Simulation summary

Calculations on θ-NTa in P-6m2 with DFT-PBEsol yield a cell parameter a of 2.926 Å, a unit cell dimension c of 2.873 Å, a crystallographic density Dx of 15.20 g/cc, an average distance from each atom to its closest neighbor of 2.218 Å and an average distance from Ta to its 6 nearest neighbors of 2.218 Å. As measured, it has a = 2.925, c = 2.876 Å (δ, WC type, N-deficient, TaN0.80-TaN0.90). As measured, NTa (hexagonal, P-62m) has a density of 14.36 g/cm³ (theoretical density). Calculations on Sb substituting for Te in HgCdSeTe in Pmm2 (12.5% Sb) with DFT-r2SCAN yield a cell parameter a of 4.505 Å, a lattice constant b of 4.509 Å, a unit cell dimension c of 6.341 Å, an average nearest-neighbor distance at the 4-coordinate dopant site of 2.732 Å and a volumetric strain based on volume per atom of -0.239 %. Calculations on Si-site Ge (GeSi) in A15 Cr3Si (1 in 8) with DFT-PBEsol yield a cell parameter a of 4.473 Å, an average nearest-neighbor distance at the 12-coordinate dopant site of 2.523 Å and a volumetric strain based on volume per atom of 0.536 %. Calculations on Al2InN3 in P-3m1 with DFT-PBE yield a cell parameter a of 3.028 Å, a unit cell dimension c of 7.517 Å, a crystallographic density Dx of 5.864 g/cc, an average distance from each atom to its closest neighbor of 2.114 Å and a closest atom–atom distance of 2.073 Å.